Calculated properties

We ran r2SCAN meta-GGA on La₃TiP₅ (space group P6₃/mcm, no. 193) and found that its plasma energy is 3.31 eV, its Fermi-surface rms average of vF is 6.13 ×10⁵ m/s, its figure of merit ρ0λ is 32.2 ×10⁻¹⁶ Ω m², its minimum plasma frequency is 1.79 eV, its maximum plasma frequency is 5.15 eV and its resistivity–mean free path product along the best axis is 16.1 ×10⁻¹⁶ Ω m².
When Mn₃VS₈ (space group P6₃mc, no. 186) is calculated with HSE06 hybrid DFT, the calculated bandgap energy is 0.00 eV.
We ran r2SCAN meta-GGA on GdRuIrSi2 (space group I-4m2) and found that its number of electrons in occupied 5d states per Gd atom is 2.1, its occupied Gd 5d band center relative to the Fermi level is -3.02 eV, its number of electrons in occupied 4f states per Gd atom is 7.1, its occupied Gd 4f band center relative to the Fermi level is -5.18 eV, its number of electrons in occupied 4d states per Ru atom is 7.5 and its occupied Ru 4d band center relative to the Fermi level is -2.67 eV.
When MnV2Te6 (space group C2/m) is calculated with HSE06 hybrid DFT, the calculated bandgap energy is 0.00 eV.
When Fe₃InSnS₂ (space group R3̄m, no. 166) is calculated with r2SCAN meta-GGA, the elastic stiffness constant C11 is 142 GPa, the elastic stiffness constant C12 is 39.2 GPa, the elastic stiffness constant C13 is 46.8 GPa, the elastic stiffness constant C33 is 104 GPa, the elastic stiffness constant C44 is 46.3 GPa and the elastic stiffness constant C14 is -4.3 GPa.
We ran r2SCAN meta-GGA on ScHf₃Ni₂ (space group Pmc2₁, no. 26) and found that its abs. cross section per particle volume (small sphere in water, 400–700 nm) is 13 μm²/μm³ and its abs. cross section per particle volume (small sphere in water, 700–1350 nm) is 4.5 μm²/μm³.
When Rb₂U₃TaO₁₂ (space group C2/m, no. 12) is calculated with r²SCAN+U, the E_form is -3.10 eV/atom.
We ran r²SCAN+rVV10 on V₂O₄(SO₄) (space group Pnma, no. 62) and found that its energy separation between the two highest valence bands is 0.00 eV.
When La₄InBiO (space group Cmcm, no. 63) is calculated with r²SCAN+rVV10, the plasma energy is 2.10 eV, the Fermi-surface rms average of vF is 2.70 ×10⁵ m/s, the figure of merit ρ0λ is 32.3 ×10⁻¹⁶ Ω m², the minimum plasma frequency is 1.76 eV, the maximum plasma frequency is 2.49 eV and the resistivity–mean free path product along the best axis is 22.7 ×10⁻¹⁶ Ω m².
We ran r²SCAN shifted to the HSE06 gap on Ba₃CaRhO₆ (space group R3̄c, no. 167) and found that its zero-frequency electronic refractive index is 2.24, its optical permittivity ε_opt is 5.02, its real refractive index (589 nm) is 1.65, its Δn(λ → ∞) is 0.159, its Δn(589 nm) is 0.520 and its direct absorption edge (α = 1 μm⁻¹) is 1.67 eV.
We ran r2SCAN meta-GGA on Sc₅As₄S (space group Immm, no. 71) and found that its average Bader volume of Sc is 11.0 Å³, its average Bader volume of As is 29.6 Å³ and its average Bader volume of S is 26.5 Å³.
We ran r2SCAN meta-GGA on YbBeH₄ (space group C2/c, no. 15) and found that its V/N is 8.9 Å³/atom.